DFT results

crystal  symmetry  system  functional  remark  energy relative to the ordered C2/m structure [meV/atom]
SnZrHf2S8  P1  ordered variant in P1  LDA  doubtful: it includes the strain energy of another functional's geometry  1.126
TaLi2O3  C2/m  ordered variant in Immm  SCAN+rVV10  doubtful: it includes the strain energy of another functional's geometry  -5.500
SnPbTe2  P-1  ordered variant in P-1  B1WC  doubtful: it includes the strain energy of another functional's geometry  0.949
NiCu2Co2  P1  -  MACE-MPA-0 (machine-learned potential)  -  -6.205
NbTaCN  C2  -  BLYP  doubtful: it includes the strain energy of another functional's geometry  0.501
ordered Sn0.5Ge0.5Se  C2/m  -  SCAN  doubtful: it includes the strain energy of another functional's geometry  -4.171
ordered PbS0.5Te0.5  C2/m  -  PET-OMat-S (machine-learned potential)  -  -11.88
Al2Tl4MgCa2  P1  -  BEEF-vdW  doubtful: it includes the strain energy of another functional's geometry  11.00
Ba2OHI  P-1  P-1 order with 43% unlike pairs  MACE-MPA-0 (machine-learned potential)  -  2.029
KAgHgS2  P1  -  PBEsol  -  5.659
SnTa2S6  P1  ordered variant in Cm  rVV10  -  -2.146
ZrSeTe  P2/m  -  LDA  doubtful: it includes the strain energy of another functional's geometry  4.993